Calculated properties

[r²SCAN] InGaZnO4 (P2/m), Si on Ga's site next to a vacancy of In, with its cations ordered, on the In site with 6 O neighbours at a mean 2.19 Å, net spin 2 μB at charge +2 and 1 μB at charge +1 (remark: the same atoms are lower as another defect; from an extrapolated curve; such values missed their lab check): reorganization energy in charge state +2, from the optimized geometry of charge state +1 = 0.96 eV
[HISS] monoclinic hafnium dioxide, pair made of substitutional Al on the Hf site and an O-site vacancy, 3-fold Hf-coordinated O site, mean distance 2.08 Å, total magnetic moment 1 μB for q = +2 and 0 μB for q = +1, metastable configuration for q = +1 (remark: from an extrapolated curve; such values missed their lab check): reorganization energy in charge state +2, from the optimized geometry of charge state +1 = 1.68 eV, S (q = +2, from the q = +1 geometry) = 67
[DD-r2SCAN] theta-aluminium oxide, Al-site vacancy, Al site type: 4 × O at mean 1.77 Å, spin polarization 3 μB at q = 0 and 2 μB at q = -1 (remark: the spin is unsure; such values missed their lab check): reorganization energy in charge state 0, from the optimized geometry of charge state -1 = 1.46 eV, S (q = 0, from the q = -1 geometry) = 23, effective vibrational energy ħΩ of the charge 0 state along the 0/-1 configuration coordinate = 57 meV, reorganization energy in charge state -1, from the optimized geometry of charge state 0 = 1.81 eV, S (q = -1, from the q = 0 geometry) = 27, effective vibrational energy ħΩ of the charge -1 state along the 0/-1 configuration coordinate = 61 meV
[HISS] m-zirconium oxide, substitutional Sn on the Zr site, spin magnetic moments of 1 and 0 μB in charge states -1 and -2, respectively (remark: one charge is never the lowest (negative U); such values missed their lab check): reorganization energy in charge state -1, from the optimized geometry of charge state -2 = 1.26 eV, S (q = -1, from the q = -2 geometry) = 25, effective vibrational energy ħΩ of the charge -1 state along the -1/-2 configuration coordinate = 45 meV, reorganization energy in charge state -2, from the optimized geometry of charge state -1 = 1.16 eV, S (q = -2, from the q = -1 geometry) = 24, effective vibrational energy ħΩ of the charge -2 state along the -1/-2 configuration coordinate = 43 meV
[r²SCAN] rutile (titania), substitutional Rh on the Ti site, magnetic moment 2 μB in charge state +1 and 1 μB in charge state 0, metastable configuration in charge states +1 and 0 (remark: depends on the cell's size; such values missed their lab check): reorganization energy in charge state +1, from the optimized geometry of charge state 0 = 0.54 eV, S (q = +1, from the q = 0 geometry) = 10, effective vibrational energy ħΩ of the charge +1 state along the +1/0 configuration coordinate = 39 meV, reorganization energy in charge state 0, from the optimized geometry of charge state +1 = 0.57 eV, S (q = 0, from the q = +1 geometry) = 11, effective vibrational energy ħΩ of the charge 0 state along the +1/0 configuration coordinate = 40 meV
[r²SCAN] ordered Hf0.5Zr0.5O2 (No. 7), pair made of substitutional Y on the Zr site and interstitial H, spin magnetic moments of 1 and 0 μB in charge states -1 and -2, respectively, metastable in charge state -1 (remark: one charge is never the lowest (negative U); such values missed their lab check): reorganization energy in charge state -1, from the optimized geometry of charge state -2 = 1.55 eV, S (q = -1, from the q = -2 geometry) = 61, effective vibrational energy ħΩ of the charge -1 state along the -1/-2 configuration coordinate = 22 meV, reorganization energy in charge state -2, from the optimized geometry of charge state -1 = 2.33 eV, S (q = -2, from the q = -1 geometry) = 69, effective vibrational energy ħΩ of the charge -2 state along the -1/-2 configuration coordinate = 31 meV
[DD-r2SCAN] quartz (silicon dioxide) (No. 154), pair made of substitutional Hf on the Si site and interstitial Na, spin magnetic moments of 0 and 1 μB in charge states +1 and 0, respectively (remark: one charge is never the lowest (negative U); such values missed their lab check): reorganization energy in charge state +1, from the optimized geometry of charge state 0 = 1.72 eV, S (q = +1, from the q = 0 geometry) = 65, effective vibrational energy ħΩ of the charge +1 state along the +1/0 configuration coordinate = 22 meV, effective vibrational energy ħΩ of the charge 0 state along the +1/0 configuration coordinate = 26 meV, PL FWHM (0 K, hole capture, initial charge 0) = 0.62 eV
[HSE] wurtzite gallium(III) nitride, pair made of substitutional Fe on the Ga site and a N-site vacancy, spin magnetic moments of 5 and 4 μB in charge states +1 and 0, respectively (remark: such values missed their lab check): reorganization energy in charge state +1, from the optimized geometry of charge state 0 = 0.53 eV, S (q = +1, from the q = 0 geometry) = 12, effective vibrational energy ħΩ of the charge +1 state along the +1/0 configuration coordinate = 36 meV, reorganization energy in charge state 0, from the optimized geometry of charge state +1 = 0.52 eV, S (q = 0, from the q = +1 geometry) = 12, effective vibrational energy ħΩ of the charge 0 state along the +1/0 configuration coordinate = 34 meV
[HSE] monoclinic gallia, substitutional Ca on the Ga site, 6-fold O-coordinated Ga site, mean distance 2.00 Å, total magnetic moment 2 μB for q = +1 and 1 μB for q = 0, metastable configuration for q = 0 (remark: from an extrapolated curve; such values missed their lab check): reorganization energy in charge state +1, from the optimized geometry of charge state 0 = 0.92 eV, S (q = +1, from the q = 0 geometry) = 25
[r²SCAN] cubic Y2O3 (Ia-3), Al on Y's site, on the Y site with 6 O neighbours at a mean 2.28 Å, net spin 1 μB at charge +1 and 0 μB at charge 0 (remark: from an extrapolated curve; such values missed their lab check): reorganization energy in charge state +1, from the optimized geometry of charge state 0 = 0.69 eV, S (q = +1, from the q = 0 geometry) = 17
[DD-r2SCAN] zinc-blende indium(III) phosphide (No. 216), substitutional Ti on the In site, spin magnetic moments of 0 and 1 μB in charge states +1 and 0, respectively (remark: such values missed their lab check): reorganization energy in charge state +1, from the optimized geometry of charge state 0 = 0.18 eV, S (q = +1, from the q = 0 geometry) = 6.9, effective vibrational energy ħΩ of the charge +1 state along the +1/0 configuration coordinate = 25 meV, reorganization energy in charge state 0, from the optimized geometry of charge state +1 = 0.18 eV, S (q = 0, from the q = +1 geometry) = 6.9, effective vibrational energy ħΩ of the charge 0 state along the +1/0 configuration coordinate = 24 meV
[HSE] 2H-aluminium nitride, pair made of substitutional S on the N site and an Al-site vacancy, spin magnetic moments of 2 and 1 μB in charge states 0 and -1, respectively, metastable in charge state -1 (remark: such values missed their lab check): reorganization energy in charge state 0, from the optimized geometry of charge state -1 = 0.76 eV, S (q = 0, from the q = -1 geometry) = 12, effective vibrational energy ħΩ of the charge 0 state along the 0/-1 configuration coordinate = 56 meV, reorganization energy in charge state -1, from the optimized geometry of charge state 0 = 0.74 eV, S (q = -1, from the q = 0 geometry) = 11, effective vibrational energy ħΩ of the charge -1 state along the 0/-1 configuration coordinate = 59 meV